## LiCu5Al6Si11P20Se4 (P1)
MPB, on r2SCAN with the gap of HSE06 results
minimum waveguide pitch (two guides, λ = 1310 nm): 1025 nm

## WB2S4 (P3m1)
MPB, on r2SCAN+rVV10 with the gap of HSE06 results
minimum waveguide pitch (two guides, λ = 1310 nm): 1005 nm

## gallium aluminum antimonide GaAl6Sb7 (R3m)
MPB, on r2SCAN with the gap of HSE06 results
minimum waveguide pitch (two guides, λ = 1310 nm): 919 nm

## hafnium sulfide HfS3 (P21/m)
MPB, on r2SCAN+rVV10 with the gap of HSE06 results
minimum waveguide pitch (two guides, λ = 1310 nm): 1155 nm